Relaxed structures from a DFT study of atomic I adsorbed on Rh(111) precovered with 1.9 (MeCp) per nm²

They can include metastable forms and reference structures, such as a clean host or a free molecule. Learned potentials proposed many of the starting structures, and made any amorphous part.

A slab (C18H21IRh100), relaxed in rev-vdW-DF2 with the first 50 atoms held:
140
Lattice="13.4753 0 0 -6.7377 11.67 0 0 0 25" pbc="T T F"
Rh 0 1.556 6
Rh 2.695 1.556 6
Rh 5.39 1.556 6
Rh 8.085 1.556 6
Rh 10.78 1.556 6
Rh -1.347 3.89 6
Rh 1.348 3.89 6
Rh 4.043 3.89 6
Rh 6.738 3.89 6
Rh 9.433 3.89 6
Rh -2.695 6.224 6
Rh 0 6.224 6
Rh 2.695 6.224 6
Rh 5.39 6.224 6
Rh 8.085 6.224 6
Rh -4.043 8.558 6
Rh -1.347 8.558 6
Rh 1.348 8.558 6
Rh 4.043 8.558 6
Rh 6.738 8.558 6
Rh -5.39 10.892 6
Rh -2.695 10.892 6
Rh 0 10.892 6
Rh 2.695 10.892 6
Rh 5.39 10.892 6
Rh 1.348 0.778 8.2
Rh 4.043 0.778 8.2
Rh 6.738 0.778 8.2
Rh 9.433 0.778 8.2
Rh 12.128 0.778 8.2
Rh 0 3.112 8.2
Rh 2.695 3.112 8.2
Rh 5.39 3.112 8.2
Rh 8.085 3.112 8.2
Rh 10.78 3.112 8.2
Rh -1.347 5.446 8.2
Rh 1.348 5.446 8.2
Rh 4.043 5.446 8.2
Rh 6.738 5.446 8.2
Rh 9.433 5.446 8.2
Rh -2.695 7.78 8.2
Rh 0 7.78 8.2
Rh 2.695 7.78 8.2
Rh 5.39 7.78 8.2
Rh 8.085 7.78 8.2
Rh -4.043 10.114 8.2
Rh -1.347 10.114 8.2
Rh 1.348 10.114 8.2
Rh 4.043 10.114 8.2
Rh 6.738 10.114 8.2
Rh 0.012 0 10.376
Rh 5.384 0.009 10.379
Rh 8.091 0.009 10.374
Rh 10.781 0.001 10.365
Rh 1.351 2.349 10.373
Rh 4.054 2.323 10.371
Rh 6.735 2.336 10.37
Rh 9.425 2.336 10.357
Rh -1.349 2.352 10.38
Rh 0.001 4.666 10.37
Rh 2.69 4.659 10.379
Rh 5.409 4.659 10.375
Rh 8.075 4.673 10.382
Rh 10.784 4.655 10.377
Rh -4.035 7.009 10.382
Rh -1.345 6.995 10.355
Rh 1.337 7.001 10.375
Rh 4.043 7.001 10.364
Rh 6.743 7.007 10.357
Rh -5.386 9.335 10.369
Rh -2.71 9.327 10.379
Rh 0.002 9.335 10.362
Rh 2.696 9.335 10.363
Rh 5.396 9.328 10.373
Rh -4.057 11.666 10.372
Rh 0.004 1.544 12.503
Rh 2.694 1.557 12.512
Rh 10.77 1.559 12.513
Rh 4.029 3.893 12.502
Rh 9.446 3.898 12.512
Rh -2.708 6.232 12.51
Rh 2.723 6.215 12.499
Rh 5.395 6.228 12.511
Rh 8.084 6.211 12.514
Rh -1.348 8.551 12.508
Rh -2.69 10.905 12.504
Rh -0.028 10.871 12.499
Rh 5.383 10.924 12.498
Rh 8.09 1.556 12.575
Rh -0.003 6.233 12.58
Rh 4.061 8.537 12.569
Rh 1.317 8.553 12.573
Rh 6.73 8.552 12.579
Rh 2.703 10.921 12.571
Rh 5.38 1.554 12.715
Rh -1.366 3.884 12.734
Rh 1.351 3.885 12.713
Rh 6.742 3.909 12.734
Rh -4.033 8.546 12.727
Rh -5.389 10.902 12.716
C 7.647 1.778 14.623
C 0.028 5.737 14.626
C 7.148 8.824 14.625
C 6.271 1.237 14.692
C 5.342 2.333 14.749
C 7.506 3.245 14.703
C 0.697 3.462 14.748
C 1.183 4.814 14.694
C -1.173 4.884 14.705
C 8.488 8.212 14.702
C 7.368 10.286 14.694
C -4.693 10.542 14.748
C -0.79 3.497 14.791
C 6.113 3.604 14.793
C -3.979 9.238 14.789
I 2.694 9.337 14.76
H 6.063 0.233 15.067
H 8.31 3.888 15.07
H 2.158 5.134 15.068
H -2.131 5.26 15.071
H 8.643 7.194 15.068
H 6.603 10.968 15.07
H 8.462 1.271 15.152
H 12.127 1.439 15.193
H 4.337 2.268 15.174
H 1.255 2.624 15.172
H 4.609 5.117 15.191
H 0.061 6.697 15.154
H 6.301 8.371 15.153
H -1.917 9.783 15.187
H -4.246 11.444 15.173
H 10.82 2.619 15.436
H 6.284 5.659 15.436
H -2.284 8.061 15.428
C 11.903 2.458 15.548
C 5.604 4.801 15.548
C -2.686 9.078 15.542
H -1.322 2.511 16.624
H 5.522 4.559 16.624
H -2.854 9.267 16.619

A slab (C18H21IRh100), relaxed in rev-vdW-DF2 with the first 50 atoms held:
140
Lattice="13.4753 0 0 -6.7377 11.67 0 0 0 25" pbc="T T F"
Rh 0 1.556 6
Rh 2.695 1.556 6
Rh 5.39 1.556 6
Rh 8.085 1.556 6
Rh 10.78 1.556 6
Rh -1.347 3.89 6
Rh 1.348 3.89 6
Rh 4.043 3.89 6
Rh 6.738 3.89 6
Rh 9.433 3.89 6
Rh -2.695 6.224 6
Rh 0 6.224 6
Rh 2.695 6.224 6
Rh 5.39 6.224 6
Rh 8.085 6.224 6
Rh -4.043 8.558 6
Rh -1.347 8.558 6
Rh 1.348 8.558 6
Rh 4.043 8.558 6
Rh 6.738 8.558 6
Rh -5.39 10.892 6
Rh -2.695 10.892 6
Rh 0 10.892 6
Rh 2.695 10.892 6
Rh 5.39 10.892 6
Rh 1.348 0.778 8.2
Rh 4.043 0.778 8.2
Rh 6.738 0.778 8.2
Rh 9.433 0.778 8.2
Rh 12.128 0.778 8.2
Rh 0 3.112 8.2
Rh 2.695 3.112 8.2
Rh 5.39 3.112 8.2
Rh 8.085 3.112 8.2
Rh 10.78 3.112 8.2
Rh -1.347 5.446 8.2
Rh 1.348 5.446 8.2
Rh 4.043 5.446 8.2
Rh 6.738 5.446 8.2
Rh 9.433 5.446 8.2
Rh -2.695 7.78 8.2
Rh 0 7.78 8.2
Rh 2.695 7.78 8.2
Rh 5.39 7.78 8.2
Rh 8.085 7.78 8.2
Rh -4.043 10.114 8.2
Rh -1.347 10.114 8.2
Rh 1.348 10.114 8.2
Rh 4.043 10.114 8.2
Rh 6.738 10.114 8.2
Rh -4.042 7.005 10.343
Rh 2.694 0.007 10.386
Rh 5.394 0.004 10.376
Rh 1.361 2.319 10.37
Rh 4.04 2.335 10.373
Rh 6.727 2.326 10.362
Rh 9.432 2.324 10.367
Rh 12.128 2.329 10.358
Rh -2.693 4.667 10.359
Rh -0.003 4.667 10.378
Rh 2.711 4.666 10.371
Rh 5.376 4.671 10.381
Rh 8.087 4.656 10.374
Rh -1.347 7.025 10.373
Rh 1.35 7.019 10.371
Rh 4.043 7.012 10.357
Rh 6.736 7.014 10.375
Rh -2.683 9.34 10.374
Rh 0.002 9.336 10.374
Rh 2.694 9.329 10.391
Rh 5.391 9.335 10.372
Rh 8.071 9.333 10.375
Rh 1.344 11.659 10.366
Rh 4.049 11.663 10.398
Rh 6.724 11.66 10.369
Rh 0.007 1.554 12.512
Rh 8.062 1.555 12.521
Rh 1.331 3.903 12.5
Rh 6.752 3.908 12.511
Rh -2.713 6.239 12.512
Rh 0.005 6.204 12.499
Rh 2.704 6.233 12.506
Rh 5.392 6.214 12.51
Rh 8.094 6.225 12.517
Rh -4.044 8.534 12.507
Rh -5.382 10.903 12.504
Rh -2.726 10.873 12.5
Rh 2.688 10.915 12.499
Rh 10.78 1.526 12.553
Rh 5.396 1.568 12.588
Rh -1.31 3.916 12.56
Rh 9.391 3.917 12.567
Rh 4.047 8.543 12.593
Rh -0.004 10.903 12.588
Rh 2.685 1.556 12.713
Rh 4.039 3.919 12.726
Rh -1.373 8.546 12.732
Rh 1.344 8.547 12.704
Rh 6.761 8.541 12.725
Rh 5.4 10.893 12.71
C 4.931 1.847 14.627
C 4.519 8.822 14.633
C -0.028 10.366 14.626
C 3.568 1.272 14.695
C 2.611 2.344 14.741
I 10.772 3.099 14.734
C 4.753 3.311 14.704
C 0.706 8.111 14.738
C 5.865 8.22 14.708
C -1.207 9.477 14.707
C 1.149 9.477 14.683
C 4.733 10.289 14.697
C 6.145 10.551 14.739
C 3.351 3.631 14.781
C -0.778 8.103 14.787
C 6.865 9.254 14.784
H 3.376 0.269 15.081
H 5.541 3.968 15.083
H 6.03 7.205 15.079
H -2.168 9.818 15.097
H 2.105 9.828 15.067
H 3.983 10.986 15.075
H 5.75 1.387 15.19
H 1.605 2.259 15.158
H 1.755 5.023 15.216
H -1.175 6.021 15.233
H 1.287 7.293 15.165
H 3.701 8.359 15.196
H -4.566 9.841 15.177
H -0.009 11.305 15.187
H 6.585 11.462 15.154
H 3.396 5.718 15.348
H -2.599 7.08 15.363
H 8.587 8.102 15.396
C 2.792 4.814 15.524
C -1.514 7.025 15.534
C 8.164 9.109 15.527
H 2.79 4.604 16.611
H -1.328 7.135 16.62
H 7.997 9.28 16.608

A slab (C18H21IRh100), relaxed in rev-vdW-DF2 with the first 50 atoms held:
140
Lattice="13.4753 0 0 -6.7377 11.67 0 0 0 25" pbc="T T F"
Rh 0 1.556 6
Rh 2.695 1.556 6
Rh 5.39 1.556 6
Rh 8.085 1.556 6
Rh 10.78 1.556 6
Rh -1.347 3.89 6
Rh 1.348 3.89 6
Rh 4.043 3.89 6
Rh 6.738 3.89 6
Rh 9.433 3.89 6
Rh -2.695 6.224 6
Rh 0 6.224 6
Rh 2.695 6.224 6
Rh 5.39 6.224 6
Rh 8.085 6.224 6
Rh -4.043 8.558 6
Rh -1.347 8.558 6
Rh 1.348 8.558 6
Rh 4.043 8.558 6
Rh 6.738 8.558 6
Rh -5.39 10.892 6
Rh -2.695 10.892 6
Rh 0 10.892 6
Rh 2.695 10.892 6
Rh 5.39 10.892 6
Rh 1.348 0.778 8.2
Rh 4.043 0.778 8.2
Rh 6.738 0.778 8.2
Rh 9.433 0.778 8.2
Rh 12.128 0.778 8.2
Rh 0 3.112 8.2
Rh 2.695 3.112 8.2
Rh 5.39 3.112 8.2
Rh 8.085 3.112 8.2
Rh 10.78 3.112 8.2
Rh -1.347 5.446 8.2
Rh 1.348 5.446 8.2
Rh 4.043 5.446 8.2
Rh 6.738 5.446 8.2
Rh 9.433 5.446 8.2
Rh -2.695 7.78 8.2
Rh 0 7.78 8.2
Rh 2.695 7.78 8.2
Rh 5.39 7.78 8.2
Rh 8.085 7.78 8.2
Rh -4.043 10.114 8.2
Rh -1.347 10.114 8.2
Rh 1.348 10.114 8.2
Rh 4.043 10.114 8.2
Rh 6.738 10.114 8.2
Rh 0.009 0.001 10.371
Rh 5.383 0.014 10.381
Rh 8.09 0.008 10.374
Rh 10.78 -0.001 10.366
Rh -1.352 2.347 10.376
Rh 1.351 2.344 10.364
Rh 4.054 2.324 10.37
Rh 6.735 2.336 10.373
Rh 9.425 2.334 10.356
Rh -2.691 4.659 10.373
Rh -0.002 4.668 10.373
Rh 2.693 4.662 10.37
Rh 5.406 4.662 10.373
Rh 8.078 4.671 10.372
Rh -4.035 7.017 10.385
Rh -1.338 6.993 10.363
Rh 1.332 7.001 10.386
Rh 4.042 7.001 10.364
Rh 6.741 7.011 10.359
Rh -5.386 9.336 10.373
Rh -2.703 9.33 10.375
Rh 0.002 9.334 10.361
Rh 2.696 9.335 10.364
Rh 5.395 9.33 10.374
Rh -4.055 11.665 10.368
Rh -0.002 1.55 12.506
Rh 2.691 1.567 12.511
Rh 10.768 1.559 12.518
Rh 4.026 3.897 12.506
Rh 9.443 3.896 12.502
Rh -2.708 6.236 12.502
Rh 2.721 6.215 12.501
Rh 5.391 6.231 12.517
Rh 8.081 6.212 12.502
Rh -1.351 8.559 12.508
Rh -2.692 10.898 12.506
Rh -0.025 10.873 12.497
Rh 5.381 10.923 12.499
Rh 8.086 1.551 12.588
Rh 1.358 3.884 12.618
Rh 4.064 8.537 12.567
Rh 6.736 8.548 12.599
Rh 1.319 8.561 12.573
Rh 2.701 10.923 12.572
Rh 5.383 1.543 12.742
Rh -1.362 3.875 12.701
Rh 6.742 3.907 12.69
Rh 0 6.232 12.694
Rh -4.043 8.549 12.744
Rh -5.399 10.915 12.689
C 7.619 1.82 14.633
C 7.205 8.867 14.639
C 7.491 3.291 14.674
C -0.496 3.586 14.684
C 6.097 3.645 14.729
C 0.873 4.167 14.664
C -1.47 4.642 14.725
C 0.664 5.639 14.682
C -0.743 5.929 14.722
C 7.353 10.336 14.678
C -4.722 10.666 14.724
C 6.24 1.278 14.758
C 5.323 2.387 14.755
C 8.576 8.305 14.763
I 2.744 9.348 14.766
C -3.963 9.398 14.755
H 8.303 3.931 15.027
H -0.202 10.809 15.04
H 6.554 10.993 15.031
H -0.677 2.579 15.069
H -2.476 4.537 15.135
H 5.707 4.579 15.137
H 8.157 6.207 15.075
H 1.432 6.314 15.069
H -1.17 6.849 15.124
H -4.319 11.597 15.126
H 8.436 1.331 15.177
H 4.323 2.332 15.184
H 6.383 8.39 15.188
H -2.958 9.331 15.178
H 2.038 2.507 15.424
H 2.887 4.079 15.446
H -3.628 6.674 15.408
C 8.803 7.006 15.482
H -1.829 11.402 15.465
C -0.761 11.657 15.479
C 1.913 3.588 15.596
H 6.302 0.083 16.532
H 8.546 7.128 16.552
H 1.609 3.737 16.65

A slab (C18H21IRh100), relaxed in rev-vdW-DF2 with the first 50 atoms held:
140
Lattice="13.4753 0 0 -6.7377 11.67 0 0 0 25" pbc="T T F"
Rh 0 1.556 6
Rh 2.695 1.556 6
Rh 5.39 1.556 6
Rh 8.085 1.556 6
Rh 10.78 1.556 6
Rh -1.347 3.89 6
Rh 1.348 3.89 6
Rh 4.043 3.89 6
Rh 6.738 3.89 6
Rh 9.433 3.89 6
Rh -2.695 6.224 6
Rh 0 6.224 6
Rh 2.695 6.224 6
Rh 5.39 6.224 6
Rh 8.085 6.224 6
Rh -4.043 8.558 6
Rh -1.347 8.558 6
Rh 1.348 8.558 6
Rh 4.043 8.558 6
Rh 6.738 8.558 6
Rh -5.39 10.892 6
Rh -2.695 10.892 6
Rh 0 10.892 6
Rh 2.695 10.892 6
Rh 5.39 10.892 6
Rh 1.348 0.778 8.2
Rh 4.043 0.778 8.2
Rh 6.738 0.778 8.2
Rh 9.433 0.778 8.2
Rh 12.128 0.778 8.2
Rh 0 3.112 8.2
Rh 2.695 3.112 8.2
Rh 5.39 3.112 8.2
Rh 8.085 3.112 8.2
Rh 10.78 3.112 8.2
Rh -1.347 5.446 8.2
Rh 1.348 5.446 8.2
Rh 4.043 5.446 8.2
Rh 6.738 5.446 8.2
Rh 9.433 5.446 8.2
Rh -2.695 7.78 8.2
Rh 0 7.78 8.2
Rh 2.695 7.78 8.2
Rh 5.39 7.78 8.2
Rh 8.085 7.78 8.2
Rh -4.043 10.114 8.2
Rh -1.347 10.114 8.2
Rh 1.348 10.114 8.2
Rh 4.043 10.114 8.2
Rh 6.738 10.114 8.2
Rh -5.386 9.333 10.343
Rh 5.393 0 10.375
Rh 10.778 0.007 10.364
Rh 13.467 0.008 10.379
Rh 1.353 2.342 10.376
Rh 4.052 2.327 10.354
Rh 6.73 2.338 10.391
Rh 9.424 2.343 10.364
Rh -1.351 2.354 10.371
Rh 0.003 4.666 10.376
Rh 2.686 4.654 10.378
Rh 5.404 4.655 10.366
Rh 8.085 4.666 10.376
Rh 10.783 4.658 10.384
Rh -1.348 6.998 10.368
Rh 1.338 6.999 10.364
Rh 4.045 7.007 10.375
Rh 6.759 6.988 10.37
Rh 9.431 6.991 10.38
Rh -2.692 9.349 10.375
Rh 2.691 9.339 10.358
Rh 5.388 9.336 10.358
Rh -0.002 9.351 10.369
Rh -4.028 11.663 10.373
Rh 1.342 11.668 10.398
Rh 0.005 1.537 12.506
Rh 8.102 1.549 12.5
Rh 2.687 1.559 12.504
Rh 10.775 1.574 12.518
Rh 4.043 3.872 12.507
Rh 2.715 6.233 12.503
Rh 5.37 6.227 12.495
Rh -2.695 6.257 12.498
Rh -1.344 8.532 12.502
Rh 1.339 8.545 12.515
Rh -4.064 8.566 12.514
Rh 6.758 8.565 12.506
Rh -5.396 10.884 12.517
Rh 5.368 1.554 12.599
Rh 9.431 3.887 12.59
Rh 0.02 6.239 12.621
Rh 4.044 8.515 12.557
Rh 2.668 10.909 12.552
Rh 5.434 10.915 12.566
Rh -1.347 3.893 12.69
Rh 1.375 3.889 12.728
Rh 6.72 3.893 12.708
Rh 8.081 6.249 12.732
Rh -2.725 10.871 12.729
Rh -0.006 10.879 12.703
C 5.371 0.993 14.636
C 8.967 4.182 14.629
C 0.073 5.628 14.648
C 4.187 0.114 14.713
C 6.545 0.088 14.693
C 0.711 3.348 14.739
C -0.764 3.404 14.72
C 7.611 3.6 14.686
C 6.643 4.661 14.739
C -1.142 4.792 14.686
C 8.774 5.648 14.71
I 4.03 10.13 14.733
C -0.655 10.398 14.733
C 1.227 4.693 14.754
C 7.368 5.954 14.787
C -2.139 10.406 14.783
H 7.523 0.398 15.067
H 3.225 0.467 15.093
H 1.251 2.489 15.142
H -1.38 2.595 15.117
H 7.442 2.595 15.07
H -2.088 5.177 15.062
H 2.903 6.043 15.06
H 9.538 6.323 15.103
H -0.075 9.567 15.142
H 5.369 1.933 15.2
H 9.772 3.698 15.194
H 5.639 4.563 15.159
H 0.101 6.566 15.219
H 5.754 7.329 15.218
H -2.592 8.33 15.186
H 3.264 4.323 15.373
H 7.377 8.045 15.353
H -3.978 9.437 15.376
C 2.488 5.099 15.462
C 6.792 7.129 15.526
C -2.893 9.336 15.523
H 2.272 5.26 16.535
H 6.79 6.918 16.613
H -2.679 9.412 16.606

A slab (C18H21Rh100), relaxed in rev-vdW-DF2 with the first 50 atoms held:
139
Lattice="13.4753 0 0 -6.7377 11.67 0 0 0 25" pbc="T T F"
Rh 0 1.556 6
Rh 2.695 1.556 6
Rh 5.39 1.556 6
Rh 8.085 1.556 6
Rh 10.78 1.556 6
Rh -1.347 3.89 6
Rh 1.348 3.89 6
Rh 4.043 3.89 6
Rh 6.738 3.89 6
Rh 9.433 3.89 6
Rh -2.695 6.224 6
Rh 0 6.224 6
Rh 2.695 6.224 6
Rh 5.39 6.224 6
Rh 8.085 6.224 6
Rh -4.043 8.558 6
Rh -1.347 8.558 6
Rh 1.348 8.558 6
Rh 4.043 8.558 6
Rh 6.738 8.558 6
Rh -5.39 10.892 6
Rh -2.695 10.892 6
Rh 0 10.892 6
Rh 2.695 10.892 6
Rh 5.39 10.892 6
Rh 1.348 0.778 8.2
Rh 4.043 0.778 8.2
Rh 6.738 0.778 8.2
Rh 9.433 0.778 8.2
Rh 12.128 0.778 8.2
Rh 0 3.112 8.2
Rh 2.695 3.112 8.2
Rh 5.39 3.112 8.2
Rh 8.085 3.112 8.2
Rh 10.78 3.112 8.2
Rh -1.347 5.446 8.2
Rh 1.348 5.446 8.2
Rh 4.043 5.446 8.2
Rh 6.738 5.446 8.2
Rh 9.433 5.446 8.2
Rh -2.695 7.78 8.2
Rh 0 7.78 8.2
Rh 2.695 7.78 8.2
Rh 5.39 7.78 8.2
Rh 8.085 7.78 8.2
Rh -4.043 10.114 8.2
Rh -1.347 10.114 8.2
Rh 1.348 10.114 8.2
Rh 4.043 10.114 8.2
Rh 6.738 10.114 8.2
Rh 0.017 0.003 10.382
Rh 5.379 0.012 10.383
Rh 8.083 0.011 10.362
Rh 10.788 0.004 10.355
Rh 1.35 2.346 10.375
Rh 4.053 2.325 10.373
Rh 6.735 2.335 10.372
Rh 9.426 2.336 10.36
Rh -1.347 2.353 10.381
Rh 0.002 4.666 10.372
Rh 2.69 4.654 10.385
Rh 5.408 4.657 10.378
Rh 8.075 4.673 10.383
Rh 10.784 4.655 10.378
Rh -4.035 7.009 10.383
Rh -1.346 6.994 10.358
Rh 1.339 6.993 10.363
Rh 4.042 6.992 10.355
Rh 6.744 7.007 10.36
Rh -5.387 9.336 10.372
Rh -2.712 9.327 10.381
Rh -0.005 9.341 10.352
Rh 2.696 9.335 10.356
Rh 5.402 9.332 10.361
Rh -4.054 11.666 10.374
Rh 0 1.54 12.507
Rh 10.768 1.544 12.514
Rh 2.694 1.557 12.514
Rh 4.029 3.897 12.506
Rh 9.446 3.894 12.513
Rh -2.704 6.233 12.511
Rh 2.723 6.246 12.509
Rh 5.386 6.237 12.514
Rh 8.082 6.211 12.516
Rh -1.333 8.555 12.511
Rh 1.352 8.57 12.524
Rh 4.032 8.557 12.522
Rh -2.685 10.903 12.508
Rh 0 10.857 12.508
Rh 2.701 10.884 12.521
Rh 5.359 10.905 12.507
Rh 8.096 1.538 12.584
Rh 0.011 6.246 12.588
Rh 6.713 8.556 12.589
Rh 5.384 1.551 12.715
Rh -1.365 3.886 12.73
Rh 1.354 3.889 12.713
Rh 6.744 3.907 12.731
Rh -4.034 8.545 12.725
Rh -5.392 10.901 12.715
C 7.637 1.77 14.627
C 0.042 5.729 14.63
C 7.15 8.838 14.63
C 6.256 1.242 14.697
C 5.337 2.346 14.749
C 7.508 3.238 14.702
C 0.689 3.449 14.746
C 1.189 4.795 14.698
C -1.166 4.887 14.703
C 8.486 8.215 14.702
C 7.382 10.298 14.699
C -4.677 10.542 14.747
C -0.797 3.496 14.788
C 6.119 3.61 14.791
C -3.973 9.233 14.786
H 6.039 0.241 15.075
H 8.318 3.875 15.069
H 2.164 5.105 15.077
H -2.123 5.271 15.069
H 8.635 7.196 15.068
H 6.625 10.986 15.079
H 8.445 1.258 15.162
H 12.094 1.445 15.186
H 4.33 2.291 15.169
H 1.239 2.603 15.166
H 4.633 5.141 15.185
H 0.084 6.686 15.163
H 6.303 8.393 15.164
H -1.903 9.754 15.18
H -4.221 11.442 15.167
H 10.804 2.643 15.436
H 6.314 5.66 15.438
H -2.293 8.038 15.429
C 11.884 2.467 15.544
C 5.622 4.813 15.546
C -2.682 9.061 15.54
H -1.338 2.514 16.62
H 5.534 4.57 16.621
H -2.847 9.255 16.616
